DFT results

cubic Si (silicon) (space group Fd-3m), Pt_i at the 90° Shockley partial, Burgers vector 1/6⟨112⟩, line along ⟨110⟩, glide plane (111), core structure: glide set, with the double-period reconstruction, one defect per 15.4 Å of line | r²SCAN | distance from Pt to its nearest atom (in the bulk, charge 0) 2.40 Å | Löwdin charge of Pt (in the bulk, charge 0) 0.32 e | relaxation volume (in the bulk, charge 0) 14.0 Å³
an extra Pt atom in amorphous Si2N2O, charge +3, mean over cells' lowest sites | r²SCAN (remark: this method missed its lab check; a learned potential made the glass; charge or spin leaves the guest in some cells; the guest binds to a flaw of the glass in some cells) | distance from Pt to its nearest atom 2.02 Å